Formula; System; Method; Remark; Result
elemental silicon-I; substitutional Sc impurity, total magnetization (μB): 0 for q = +1, 1 for q = 0, metastable minimum for q = +1; r2SCAN; "one charge would lose its carrier to a band; other motions may carry the capture; such barriers missed their lab check, and real ones can be far lower"; Marcus capture barrier (electron capture at charge +1) 0.98 eV
m-hafnium dioxide; Ir substituting for Hf, M_tot = 1 μ_B at q = 0, M_tot = 0 μ_B at q = -1; HISS; "the host also self-traps holes; such barriers missed their lab check, and real ones can be far lower"; Marcus capture barrier (hole capture at charge -1) 1.30 eV